Relaxed structures from a DFT study of interstitial O at the As core of the 90° Shockley partial in GaAs (F-43m)

They can include metastable forms and reference structures, such as a clean host or a free molecule. Learned potentials proposed many of the starting structures, and made any amorphous part.

The defect in the dipole's cell (As288Ga288O, charge -2), relaxed in r2SCAN:
577
Lattice="19.6274 -19.6999 0.0151 21.968 19.6999 -0.0305 0 0 16.0337" pbc="T T T"
As 20.427 -16.827 0.017
Ga 22.715 -15.996 0.016
As 15.662 -13.543 0.012
As 22.618 -13.538 0.013
Ga 17.985 -12.718 0.014
Ga 24.899 -12.677 0.005
As 10.975 -10.275 0.022
As 17.962 -10.257 0.013
As 24.872 -10.236 0.005
Ga 20.283 -9.437 0.011
As 20.322 -6.979 0.013
As 27.191 -6.996 0.003
Ga 22.64 -6.15 0.01
Ga 29.494 -6.222 0.011
Ga 8.598 -6.116 0.02
Ga 15.7 -6.146 0.005
As 29.541 -3.784 0.018
As 8.507 -3.658 0.021
As 15.831 -3.689 0.002
As 22.76 -3.694 0.013
Ga 3.815 -2.863 0.016
Ga 18.191 -2.874 0.008
Ga 25.078 -2.857 0.006
As 18.53 -0.429 0.009
As 25.371 -0.408 0.009
Ga 1.123 0.415 0.034
Ga 20.852 0.418 -0.002
As 35.416 2.802 -0.001
As 21.135 2.867 0.006
As 28.106 2.86 0.019
As 14.356 3 -0.004
Ga 16.64 3.746 0.005
Ga 23.466 3.705 0.009
Ga 37.728 3.697 -0.016
As 30.575 6.107 0.033
As 16.711 6.18 0.005
As 23.579 6.162 0.004
Ga 32.926 6.922 0.002
Ga 19.005 6.987 0
Ga 25.909 6.981 0.011
As 19.025 9.432 -0.003
As 25.945 9.443 0.001
Ga 14.43 10.204 0.014
Ga 21.321 10.263 -0.007
Ga 28.273 10.264 0.01
As 14.405 12.635 0.038
As 21.284 12.717 -0.015
As 28.248 12.729 -0.006
Ga 23.585 13.545 -0.014
As 23.481 15.999 -0.022
Ga 18.856 16.791 -0.023
Ga 31.842 -3.077 0.103
As 3.462 -0.412 0.087
Ga 7.912 0.401 0.063
Ga 30.511 3.619 0.067
Ga 13.886 0.618 0.277
As 32.234 -0.676 0.384
As 34.561 -0.733 1.316
Ga 11.643 0.611 1.311
Ga 12.179 -6.054 1.947
As 12.243 -3.57 1.857
Ga 35.06 -3.095 1.931
As 10.966 2.933 1.901
Ga 8.699 7.013 1.949
As 16.968 -16.808 2.016
Ga 19.274 -15.985 2.019
As 19.164 -13.531 2.016
As 26.041 -13.504 1.994
Ga 14.454 -12.757 2.02
Ga 21.47 -12.713 2.014
As 14.46 -10.27 2.012
As 21.437 -10.258 2.013
As 28.3 -10.258 1.992
Ga 30.611 -9.512 2.001
Ga 9.818 -9.397 2.029
Ga 16.795 -9.438 2.02
Ga 23.739 -9.428 2.013
As 30.597 -7.093 2.004
As 16.838 -6.969 2.025
As 23.77 -6.977 2.013
As 9.831 -6.901 2.018
Ga 19.175 -6.155 2.02
Ga 26.077 -6.165 2.007
As 5.031 -3.665 2.028
As 19.302 -3.696 2.028
As 26.169 -3.712 2.008
Ga 21.64 -2.861 2.018
Ga 28.475 -2.913 2.012
Ga 14.685 -2.812 1.986
As 28.755 -0.459 1.967
As 21.923 -0.41 2.027
Ga 17.499 0.405 2.041
Ga 24.257 0.435 2.006
Ga 39.289 0.44 1.977
As 4.235 2.873 2.006
As 17.713 2.862 2.01
As 24.608 2.88 2.019
Ga 34.137 3.506 2.031
Ga 20.016 3.693 2.014
Ga 26.979 3.69 2.034
Ga 6.488 3.756 1.966
Ga 13.209 3.821 1.974
As 34.094 6.037 1.998
As 20.127 6.149 2.005
As 13.267 6.239 2.003
As 27.073 6.157 2.02
Ga 29.428 6.948 2.043
Ga 15.574 6.98 2.008
Ga 22.435 6.986 2.008
As 15.583 9.413 2.014
As 22.473 9.444 2
As 29.459 9.437 2.016
Ga 17.874 10.233 2.004
Ga 24.787 10.276 2.003
As 17.839 12.677 1.995
As 24.764 12.736 1.994
Ga 20.12 13.524 1.99
Ga 27.082 13.574 2.001
As 20.017 15.977 1.98
Ga 22.292 16.819 1.981
As 21.974 19.276 1.994
Ga 32.883 -6.314 2.082
Ga 7.351 -2.789 2.068
As 15.208 -0.402 2.067
Ga 4.657 0.426 2.074
As 31.687 2.734 2.084
As 32.811 -3.893 2.165
As 7.04 -0.335 2.209
Ga 31.077 0.321 2.326
O 34.348 0.149 2.818
As 11.756 -0.361 3.64
Ga 11.195 -2.75 3.918
As 38.092 -0.413 3.913
Ga 9.854 3.806 3.93
As 9.844 6.237 3.946
As 20.433 -16.821 4.024
Ga 22.724 -15.993 4.027
As 15.688 -13.511 4.022
As 22.614 -13.541 4.02
Ga 18.006 -12.702 4.021
Ga 24.905 -12.717 4.013
As 10.98 -10.269 4.028
As 24.864 -10.271 4.014
As 17.976 -10.246 4.02
Ga 27.16 -9.471 4.003
Ga 13.302 -9.392 4.009
Ga 20.294 -9.433 4.018
As 20.332 -6.978 4.019
As 27.16 -7.039 4.011
As 13.323 -6.901 3.988
Ga 29.471 -6.324 4.009
Ga 15.68 -6.112 4.028
Ga 22.645 -6.148 4.016
Ga 8.678 -6.002 4.029
As 29.459 -3.912 4
As 22.765 -3.695 4.017
As 36.22 -3.739 3.98
As 15.777 -3.646 4.039
As 8.705 -3.493 4.034
Ga 3.791 -2.872 4.02
Ga 18.16 -2.854 4.031
Ga 25.081 -2.868 4.011
As 3.452 -0.417 4.025
As 25.351 -0.417 4.008
Ga 1.133 0.424 4.005
Ga 27.669 0.389 3.952
Ga 35.75 0.51 4.014
As 28.144 2.826 4.036
As 14.28 2.869 3.963
As 21.141 2.87 4.02
As 35.452 2.933 4.042
As 7.571 3.001 3.996
Ga 16.578 3.676 4.007
Ga 23.471 3.71 4.02
Ga 37.774 3.74 3.996
As 16.681 6.128 4.009
As 23.589 6.171 4.012
Ga 32.941 6.931 4.004
Ga 12.136 7.02 4.006
Ga 18.981 6.954 4.008
Ga 25.919 7 4.016
As 12.129 9.445 4.01
As 19.015 9.405 4.002
As 25.968 9.469 4.006
Ga 14.442 10.194 4.023
Ga 21.31 10.25 4.003
Ga 28.301 10.309 4.009
As 14.424 12.62 4.046
As 21.277 12.705 3.993
As 28.309 12.793 3.999
Ga 16.684 13.501 3.989
Ga 23.576 13.536 3.994
As 23.465 15.99 3.986
Ga 18.844 16.832 3.962
As 18.501 -0.41 4.097
Ga 14.054 0.395 4.056
Ga 20.841 0.419 4.058
Ga 30.581 3.58 4.099
As 30.597 6.081 4.058
Ga 31.681 -3.048 4.191
Ga 8.076 0.614 4.295
As 31.195 -0.64 4.678
Ga 10.312 0.604 5.333
As 28.915 -0.609 5.798
Ga 39.253 0.419 5.933
As 10.937 2.928 5.912
As 16.961 -16.82 6.031
Ga 19.269 -15.996 6.032
As 19.16 -13.537 6.03
As 26.041 -13.498 6.032
Ga 14.506 -12.698 6.03
Ga 21.466 -12.72 6.029
As 21.433 -10.263 6.026
As 28.309 -10.253 6.007
As 14.485 -10.229 6.014
Ga 30.612 -9.473 6.031
Ga 9.819 -9.397 6.031
Ga 16.816 -9.421 6.024
Ga 23.734 -9.436 6.018
As 16.857 -6.961 6.019
As 23.762 -6.986 6.022
As 30.608 -7.046 6.037
As 9.83 -6.903 6.031
Ga 19.192 -6.15 6.024
Ga 26.069 -6.188 6.02
Ga 12.177 -6.054 6.013
As 5.007 -3.694 6.015
As 19.322 -3.696 6.022
As 26.142 -3.742 6.022
As 12.23 -3.566 6.012
Ga 28.447 -3.008 5.994
Ga 21.66 -2.863 6.026
Ga 35.089 -2.933 5.993
Ga 7.312 -2.808 6.017
As 34.852 -0.473 5.982
As 21.986 -0.417 6.037
Ga 24.309 0.436 6.029
As 4.23 2.881 6.021
As 17.688 2.859 6.021
As 24.618 2.884 6.021
Ga 13.228 3.717 5.977
Ga 20.005 3.683 6.018
Ga 26.981 3.695 6.012
Ga 6.494 3.761 6.025
As 20.12 6.141 6.013
As 13.253 6.166 5.997
As 27.076 6.161 6.017
As 34.15 6.168 6.025
Ga 8.706 7.009 5.969
Ga 15.556 6.951 6.012
Ga 22.43 6.978 6.012
Ga 29.425 6.97 6.033
As 15.58 9.388 6.02
As 22.47 9.436 6.006
As 29.457 9.451 6.015
Ga 17.869 10.225 5.998
Ga 24.783 10.265 6.007
As 17.84 12.673 5.982
As 24.755 12.722 5.997
Ga 20.118 13.535 5.989
Ga 27.069 13.554 5.995
As 20.006 15.992 5.97
Ga 22.288 16.831 5.983
As 21.984 19.291 5.975
Ga 32.91 -6.291 6.062
As 32.88 -3.864 6.116
Ga 14.642 -2.782 6.067
As 6.758 -0.398 6.099
Ga 4.479 0.418 6.06
Ga 17.318 0.415 6.093
As 31.919 2.816 6.116
Ga 34.24 3.708 6.064
As 14.925 -0.332 6.211
Ga 32.6 0.423 6.356
As 10.202 -0.385 7.642
Ga 10.817 -2.773 7.919
Ga 9.869 3.777 7.933
As 20.428 -16.823 8.04
Ga 22.717 -15.993 8.037
As 15.675 -13.536 8.037
As 22.621 -13.535 8.033
Ga 17.994 -12.712 8.037
Ga 24.902 -12.673 8.025
As 10.98 -10.246 8.046
As 17.969 -10.25 8.033
As 24.879 -10.23 8.024
Ga 13.314 -9.414 8.024
Ga 20.289 -9.432 8.032
Ga 27.183 -9.426 8.012
As 20.33 -6.973 8.033
As 27.206 -6.981 8.024
As 13.357 -6.94 7.998
Ga 29.513 -6.19 8.041
Ga 8.599 -6.115 8.037
Ga 15.707 -6.138 8.027
Ga 22.65 -6.146 8.031
As 36.249 -3.798 7.97
As 8.507 -3.658 8.038
As 15.837 -3.682 8.022
As 22.778 -3.687 8.033
As 29.569 -3.741 8.034
Ga 3.814 -2.861 8.03
Ga 18.199 -2.868 8.032
Ga 25.104 -2.855 8.03
As 18.543 -0.425 8.034
As 25.515 -0.414 7.967
As 38.243 -0.433 7.981
Ga 1.12 0.418 8.042
Ga 20.872 0.416 8.029
Ga 27.919 0.418 7.957
Ga 35.927 0.362 7.965
As 35.438 2.814 8.044
As 7.626 2.884 8.006
As 21.139 2.867 8.023
As 28.19 2.865 7.991
As 14.354 3 8.014
Ga 16.637 3.748 8.023
Ga 23.471 3.704 8.021
Ga 37.743 3.7 8.021
As 30.599 6.116 8.029
As 9.837 6.212 7.969
As 16.709 6.181 8.021
As 23.581 6.162 8.019
Ga 12.134 6.992 7.999
Ga 19.002 6.989 8.013
Ga 25.911 6.978 8.02
Ga 32.937 6.963 8.03
As 12.13 9.423 8.011
As 19.025 9.434 8.005
As 25.947 9.441 8.014
Ga 14.438 10.189 8.022
Ga 21.32 10.267 8.006
Ga 28.273 10.268 8.019
As 14.423 12.616 8.04
As 21.284 12.72 7.995
As 28.248 12.732 8.007
Ga 16.697 13.465 7.986
Ga 23.585 13.548 8
As 23.48 16.002 7.987
Ga 18.862 16.804 7.985
As 3.461 -0.41 8.099
Ga 7.912 0.402 8.08
Ga 30.601 3.628 8.071
Ga 31.887 -3.018 8.172
Ga 13.883 0.618 8.297
As 32.416 -0.631 8.571
Ga 11.641 0.611 9.329
As 34.703 -0.618 9.804
As 12.243 -3.567 9.876
As 10.964 2.933 9.918
As 16.969 -16.827 10.047
Ga 19.27 -15.99 10.045
As 19.163 -13.535 10.04
As 26.044 -13.498 10.013
Ga 14.458 -12.756 10.043
Ga 21.469 -12.712 10.036
As 14.464 -10.268 10.034
As 21.441 -10.256 10.033
As 28.305 -10.245 10.014
Ga 30.61 -9.481 10.028
Ga 16.797 -9.436 10.039
Ga 23.744 -9.421 10.033
As 30.605 -7.053 10.04
As 16.844 -6.966 10.044
As 23.782 -6.97 10.033
As 9.83 -6.895 10.038
Ga 19.183 -6.151 10.039
Ga 26.089 -6.15 10.03
Ga 12.18 -6.05 9.967
As 5.028 -3.666 10.043
As 19.318 -3.691 10.047
As 26.198 -3.696 10.034
Ga 35.117 -3.031 9.982
Ga 21.661 -2.855 10.038
Ga 14.686 -2.81 10.004
As 28.825 -0.451 10.029
As 22.002 -0.409 10.03
Ga 24.376 0.422 10.004
Ga 39.299 0.42 10
As 4.237 2.876 10.024
As 17.713 2.865 10.027
As 24.633 2.875 10.015
Ga 34.129 3.54 10.044
Ga 20.017 3.696 10.027
Ga 27.002 3.672 10.018
Ga 6.489 3.76 9.985
Ga 13.207 3.821 9.991
As 27.083 6.145 10.017
As 34.095 6.057 10.021
As 13.268 6.239 10.021
As 20.127 6.151 10.019
Ga 8.701 7.024 9.97
Ga 15.575 6.98 10.025
Ga 22.435 6.987 10.021
Ga 29.429 6.96 10.037
As 15.585 9.41 10.03
As 22.472 9.446 10.014
As 29.458 9.445 10.022
Ga 17.875 10.231 10.011
Ga 24.787 10.274 10.016
As 17.844 12.671 9.997
As 24.763 12.735 10.008
Ga 20.122 13.522 10.001
Ga 27.081 13.573 10.016
As 20.022 15.971 9.986
Ga 22.295 16.816 9.992
As 21.985 19.273 10.004
Ga 9.817 -9.388 10.053
Ga 32.914 -6.333 10.078
Ga 28.513 -2.899 10.05
Ga 7.348 -2.789 10.084
As 15.209 -0.4 10.084
Ga 4.655 0.427 10.088
Ga 17.499 0.408 10.058
As 31.681 2.782 10.111
As 32.894 -3.934 10.156
As 7.038 -0.335 10.225
Ga 31.109 0.362 10.34
As 11.754 -0.36 11.657
Ga 11.192 -2.75 11.936
As 38.137 -0.445 11.946
Ga 9.854 3.806 11.947
As 20.437 -16.823 12.044
Ga 22.727 -15.989 12.046
As 15.656 -13.57 12.041
As 22.621 -13.535 12.039
Ga 17.978 -12.732 12.042
Ga 24.912 -12.703 12.032
As 10.979 -10.271 12.048
As 17.965 -10.269 12.038
As 24.879 -10.252 12.033
Ga 13.299 -9.396 12.029
Ga 20.285 -9.442 12.037
Ga 27.176 -9.433 12.023
As 20.334 -6.983 12.037
As 27.195 -6.991 12.034
As 13.324 -6.904 12.006
Ga 29.498 -6.209 12.044
Ga 15.679 -6.114 12.045
Ga 22.65 -6.144 12.036
Ga 8.674 -6.001 12.048
As 36.26 -3.801 11.996
As 22.785 -3.689 12.036
Ga 3.788 -2.875 12.037
Ga 18.163 -2.852 12.044
Ga 25.109 -2.854 12.042
As 3.455 -0.42 12.041
As 25.435 -0.407 12.044
Ga 35.732 0.297 11.951
Ga 1.137 0.42 12.021
Ga 20.868 0.417 12.05
As 35.383 2.767 12.025
As 14.281 2.869 11.978
As 21.15 2.87 12.027
As 28.129 2.863 12.05
As 7.572 3.001 12.013
Ga 16.578 3.679 12.023
Ga 23.484 3.703 12.024
Ga 37.701 3.662 12.013
As 16.681 6.133 12.028
As 9.844 6.237 11.963
As 23.593 6.166 12.021
Ga 32.93 6.929 12.03
Ga 12.135 7.022 12.021
Ga 18.982 6.955 12.022
Ga 25.925 6.99 12.021
As 12.13 9.446 12.024
As 19.014 9.405 12.014
As 25.968 9.462 12.017
Ga 14.444 10.191 12.042
Ga 21.31 10.249 12.018
Ga 28.3 10.305 12.024
As 21.275 12.704 12.009
As 28.307 12.79 12.015
Ga 16.698 13.467 12.003
Ga 23.574 13.533 12.01
As 23.462 15.986 12.002
Ga 18.864 16.807 11.982
As 29.557 -3.774 12.055
As 15.78 -3.646 12.055
As 8.702 -3.492 12.052
Ga 31.827 -2.941 12.135
As 18.519 -0.409 12.101
Ga 14.052 0.395 12.071
Ga 27.784 0.416 12.067
Ga 30.525 3.648 12.103
As 30.577 6.126 12.061
As 14.43 12.609 12.063
As 32.311 -0.576 12.188
Ga 8.074 0.612 12.312
Ga 10.311 0.603 13.351
As 34.695 -0.554 13.921
As 10.938 2.927 13.928
As 16.948 -16.845 14.041
Ga 19.255 -16.005 14.044
As 19.155 -13.545 14.045
As 26.043 -13.498 14.048
Ga 14.452 -12.761 14.039
Ga 21.463 -12.719 14.043
As 14.461 -10.274 14.027
As 21.436 -10.26 14.042
As 28.31 -10.251 14.021
Ga 30.611 -9.466 14.039
Ga 16.795 -9.447 14.038
Ga 23.739 -9.423 14.033
As 16.847 -6.981 14.033
As 23.777 -6.969 14.039
As 30.613 -7.04 14.045
As 9.829 -6.905 14.049
Ga 19.182 -6.161 14.037
Ga 12.175 -6.056 14.029
Ga 26.086 -6.147 14.036
As 5.004 -3.697 14.033
As 19.316 -3.704 14.034
As 26.197 -3.693 14.048
As 12.23 -3.567 14.027
Ga 21.655 -2.867 14.035
Ga 28.508 -2.875 14.05
Ga 35.163 -2.93 13.993
Ga 7.309 -2.81 14.035
As 21.978 -0.419 14.042
Ga 24.298 0.435 14.03
Ga 39.273 0.393 13.967
As 4.232 2.88 14.037
As 17.692 2.86 14.034
As 24.608 2.883 14.038
Ga 34.125 3.533 14.042
Ga 13.229 3.715 13.992
Ga 20.011 3.683 14.029
Ga 26.964 3.707 14.044
Ga 6.495 3.761 14.041
As 34.094 6.05 14.029
As 20.122 6.142 14.028
As 13.255 6.163 14.009
As 27.068 6.169 14.037
Ga 8.707 7.011 13.983
Ga 15.555 6.955 14.033
Ga 22.434 6.974 14.026
As 15.577 9.393 14.045
As 22.469 9.433 14.022
As 29.452 9.454 14.037
Ga 17.872 10.212 14.018
Ga 24.784 10.259 14.022
As 17.846 12.651 14.003
As 24.753 12.718 14.014
Ga 20.118 13.525 14.012
Ga 27.068 13.549 14.014
As 20.013 15.979 14
Ga 22.292 16.823 14.007
As 22.003 19.283 13.999
Ga 9.817 -9.4 14.051
Ga 32.912 -6.275 14.072
As 32.924 -3.866 14.104
Ga 14.641 -2.783 14.08
As 6.756 -0.399 14.117
As 28.9 -0.439 14.086
Ga 4.477 0.417 14.078
Ga 17.322 0.415 14.097
As 31.696 2.768 14.116
Ga 29.416 6.975 14.058
As 14.928 -0.333 14.222
Ga 31.328 0.298 14.192
As 10.203 -0.386 15.659
Ga 35.966 0.418 15.704
Ga 10.818 -2.774 15.934
Ga 9.869 3.775 15.948
Ga 13.304 -9.43 16.033
Ga 27.175 -9.437 16.024
As 13.352 -6.952 16.011
As 36.254 -3.839 15.985
As 38.238 -0.446 16.007
Ga 27.702 0.421 16.002
As 7.627 2.882 16.022
As 9.838 6.209 15.982
Ga 12.136 6.986 16.009
As 12.13 9.414 16.015
Ga 16.697 13.435 16.006
